TaWFe4 (F-43m) by r²SCAN -> dip position in the reflection spectrum 700 nm, reflectance at the dip 56 %
NbFeIrAl (F-43m) by r²SCAN -> dip position in the reflection spectrum 740 nm, reflectance at the dip 48 %
Ca2CoAl4Ge2 (I4/mmm) by r²SCAN -> dip position in the reflection spectrum 450 nm, reflectance at the dip 42 %
Ti6Al2C (Fm-3m) by r²SCAN -> dip position in the reflection spectrum 580 nm, reflectance at the dip 47 %